Computed values

formula & system & theory & remark & result \\
\hline
the reaction CCHCC(O)CH2CH2CC* → CCCH2CH2CO* + CCHC* on Ir(100) & - & rev-vdW-DF2 & not checked against measurements & reaction energy E$_{rxn}$, non-interacting separate adsorbates 0.28 eV \\
amorphous Ta$_2$O$_5$ with 4.7 OH groups/nm² & Ta atom (in C8H19N2Ta; bonded to 2 N, and to 2 O of the surface) of the adsorbed product of the step O-H* + O-Ta(NtBu)(NEt2)2* → (O)2Ta(NtBu)(NEt2)* + HNEt2 (earlier: Ta(NtBu)(NEt2)3 binds at O-H and loses NEt2 as HNEt2), coverage = 0.79/nm2 & r2SCAN ΔSCF on r2SCAN+rVV10 geometries & not checked against measurements; one small patch, and a learned potential made the glass; the surface is metastable, as it has a lower form; the product may have lower forms; less sure for a transition metal in a compound & core-level Ta 4f7/2 binding-energy shift (relative to Ta bonded to 4 N in gaseous Ta(NtBu)(NEt2)3) 0.14 eV; initial-state part of the Ta 4f7/2 shift (relative to Ta bonded to 4 N in gaseous Ta(NtBu)(NEt2)3) 0.85 eV; final-state (screening) part of the Ta 4f7/2 shift (relative to Ta bonded to 4 N in gaseous Ta(NtBu)(NEt2)3) -0.71 eV \\
amorphous Ga-Zn-O with Ga:Zn = 1:2 & Ga atom (bonded to 4 O; 3.33 Å from the defect) at interstitial H (charge -1; as a hydroxyl; nearest metals Zn at 2.4 Å, Zn at 2.6 Å, Zn at 2.6 Å, Zn at 2.6 Å and Zn at 2.7 Å) & HSE06 on r2SCAN geometries & such values missed their lab check; a learned potential made the glass; metals trap two of the electrons, and in HSE06 such forms are almost never as stable as charge +1; includes a lasting rearrangement of the glass & ⁷¹Ga NMR quadrupolar coupling parameter C_Q 12.2 MHz \\
amorphous In-Ga-O with In:Ga = 1:1 & O atom (bonded to 3 In; 2.61 Å from the defect) at an O vacancy with one H 3.7 Å away (charge -1; as H on metal; the missing O was bonded to 1 In and 2 Ga; the metals nearest to the vacant site are In at 1.5 Å, In at 2.0 Å, In at 2.4 Å, In at 3.3 Å and Ga at 3.3 Å) & HSE06 on r2SCAN geometries & such values missed their lab check; a learned potential made the glass; it may ionize in a larger cell; metals trap two of the electrons, and in HSE06 such forms are almost never as stable as charge +1 & nuclear quadrupole coupling constant C_Q of ¹⁷O 5.50 MHz \\